Simulation summary

Compound & Symmetry & measured & Theory & Result \\
\hline
Bi2Cu2O5 & Pbcm & - & r²SCAN+rVV10 & crystal density 8.50 g/cc; E_compound − E_competing phases 33 meV per atom; cohesive energy 4.16 eV per atom \\
CdI2-type silicon disulfide & - & SiS2 (orthorhombic, Ibam): density = 2.02 g/cm³ & vdW-DF-cx & crystal density 2.83 g/cc; E_compound − E_competing phases 23 meV per atom \\